DFT results

RbPbBr<sub>2</sub>I in P4/mmm
functional: DFT (PBE)
lowest q = 0 optical phonon frequency ν<sub>opt</sub> (minus sign if imaginary): -37.45 cm-1

NbZrC2 in P4/mmm
functional: PET-MAD-S 1.6 (machine-learned potential)
lowest q = 0 optical phonon frequency ν<sub>opt</sub> (minus sign if imaginary): 192.9 cm-1

chalcopyrite CdSiAs<sub>2</sub>, ε<sub>biax</sub> = +3% in the (001) plane
functional: PET-OMat-S+D3(BJ) (machine-learned potential)
lowest q = 0 optical phonon frequency ν<sub>opt</sub> (minus sign if imaginary): 39.64 cm-1

GeBi2Te4, sheet
functional: PET-OMat-S (machine-learned potential)
lowest q = 0 optical phonon frequency ν<sub>opt</sub> (minus sign if imaginary): 21.26 cm-1